Simulation summary

[DFT-r2SCAN] titanium vanadium carbide Ti5VC6 (C2/m), v_C^{0}, C-rich chemical potentials, position 8j, (x, y, z) = (0.25, 0.34, 0.75): defect formation enthalpy ΔHf = 0.38 eV
[DFT-r2SCAN] tantalum gold sulfide Ta14AuS2 (R-3), V_Au^{0}, Au-rich conditions (remark: ends as Ta on Au's site beside a vacancy of Ta): defect formation enthalpy ΔHf = 3.86 eV
[DFT-r2SCAN] trivanadium tetrasulfide (V3S4) (P6_3/m), v_V^{0}, V-rich conditions: defect formation enthalpy ΔHf = 3.05 eV
[r2SCAN+rVV10] Nb2 P1 S10 (P2_12_12), V_P^{0}, P-rich conditions (remark: ends as S on P's site beside a vacancy of S): defect formation enthalpy ΔHf = 2.35 eV
[DFT-r2SCAN] rock-salt thulium arsenide (Fm-3m), V_Tm^{0}, Tm-rich conditions: defect formation enthalpy ΔHf = 6.60 eV
[DFT-r2SCAN] lanthanum ruthenium boride LaRu4B4 (P4_2/n), V_B^{0}, B-rich conditions: defect formation enthalpy ΔHf = 2.54 eV
[DFT-r2SCAN] BaAgZr2F11 (I41/a), neutral Ag vacancy, Ag-rich: defect formation enthalpy ΔHf = 1.01 eV
[r2SCAN+U] CaNi7O12 (Im-3), neutral O vacancy, O-rich: defect formation enthalpy ΔHf = 1.31 eV
[DFT-r2SCAN] Y5Ir2 intermetallic (C2/c), V_Y^{0}, at (0.09, 0.38, 0.92), Wyckoff 8f, μ_Y at the Y-rich limit: defect formation enthalpy ΔHf = 2.32 eV
[r2SCAN+rVV10] AsS2 (P21), neutral As vacancy, site 2a at 0.41 0.29 0.47, As-rich: defect formation enthalpy ΔHf = 1.35 eV
[DFT-r2SCAN] La3YIr8 (R3m), neutral Ir vacancy, site 3a at 0 0 0.81, Ir-rich: defect formation enthalpy ΔHf = 1.91 eV
[DFT-r2SCAN] ruthenium boride Ru7B3 (P6_3mc), V_B^{0}, B-rich conditions: defect formation enthalpy ΔHf = 1.23 eV
[r2SCAN+U] tetragonal Ba2CoSi2O7, V_Si^{0}, Si-rich conditions: defect formation enthalpy ΔHf = 11.72 eV
[DFT-r2SCAN] orthorhombic scandium molybdate, V_O^{0}, 8d site (0.09, 0.08, 0.17), O-rich conditions: defect formation enthalpy ΔHf = 5.27 eV
[r2SCAN+rVV10] barium titanium sulfide Ba3TiS5 (I4/mcm), V_S^{0}, S-rich chemical potential, lattice site 4c, frac. coords. [0, 0, 0]: defect formation enthalpy ΔHf = 3.23 eV
[DFT-r2SCAN] hafnium silicide Hf5Si3 (P6_3/mcm), V_Si^{0}, Si-rich conditions: defect formation enthalpy ΔHf = 4.11 eV
[DFT-r2SCAN] SrIn2 intermetallic (P6_3/mmc), V_Sr^{0}, Sr-rich conditions: defect formation enthalpy ΔHf = 2.10 eV
[DFT-r2SCAN] gadolinium ruthenium oxide Gd5Ru2O12 (C2/m), V_O^{0}, under O-rich conditions, 4i site with fractional coordinates 0.0, 0, 0.69: defect formation enthalpy ΔHf = 3.68 eV
[DFT-r2SCAN] rock-salt HfN (Fm-3m), neutral N vacancy, N-rich: defect formation enthalpy ΔHf = 3.36 eV
[DFT-r2SCAN] NbAs2 (C2/m), neutral Nb vacancy, Nb-rich: defect formation enthalpy ΔHf = 4.72 eV
[r2SCAN+rVV10] Ge1 Rb1 Se3 Y1 (P2_1/m), V_Ge^{0}, Ge-rich conditions: defect formation enthalpy ΔHf = 1.67 eV
[DFT-r2SCAN] niobium aluminum nitride Nb3Al2N (P4_132), V_Al^{0}, Al-rich conditions: defect formation enthalpy ΔHf = 2.27 eV
[DFT-r2SCAN] Ag2 Ge1 Hg1 S4 (I-42m), V_Ag^{0}, Ag-rich conditions: defect formation enthalpy ΔHf = 0.76 eV
[DFT-r2SCAN] Al2SiO5 (Pnnm), neutral O vacancy, site 4g at 0.1 0.6 0, O-rich: defect formation enthalpy ΔHf = 6.14 eV
[DFT-r2SCAN] orthorhombic magnesium germanium nitride (Pna2_1), V_Mg^{0}, Mg-rich conditions: defect formation enthalpy ΔHf = 6.96 eV
[DFT-r2SCAN] Ba6Fe25S27 (P-4m2), neutral Fe vacancy, site 8l at 0.38 0.38 0.62, Fe-rich: defect formation enthalpy ΔHf = -0.22 eV
[DFT-r2SCAN] lithium tantalum oxide LiTa3O8 (C2/c), V_Ta^{0}, at (0.24, 0.09, 0.75), Wyckoff 8f, μ_Ta at the Ta-rich limit: defect formation enthalpy ΔHf = 14.47 eV
[DFT-r2SCAN] Ru3Sn7 (Im-3m), neutral Ru vacancy, Ru-rich: defect formation enthalpy ΔHf = 1.16 eV
[r2SCAN+rVV10] S6 Sb3 Sc1 (P2_1/m), V_S^{0}, Wyckoff position 2e at (0.11, 0.25, 0.43), S-rich limit: defect formation enthalpy ΔHf = 1.50 eV
[r2SCAN+rVV10] chalcopyrite InAlAs2, V_In^{0}, In-rich conditions: defect formation enthalpy ΔHf = 4.22 eV
[r2SCAN+rVV10] magnesium cadmium telluride MgCdTe2 (P-4m2), V_Te^{0}, Te-rich conditions: defect formation enthalpy ΔHf = 3.20 eV
[r2SCAN+rVV10] potassium holmium bismuth telluride K4Ho3BiTe8 (R-3m), V_Ho^{0}, Ho-rich conditions: defect formation enthalpy ΔHf = 7.26 eV